Calculated properties

Compound, Symmetry, System, Theory, Distance between the Si-Si neighbours that the load stretches most (at 27.5% tensile strain) [Å], Distance between the Si-Si neighbours that the load stretches most (at 30% tensile strain) [Å], Distance between the Si-Si neighbours that the load stretches most (at 32.5% tensile strain) [Å]
Si, Fd-3m, "in tension along [100], other stresses relaxed", r²SCAN, 2.525, 2.535, 2.534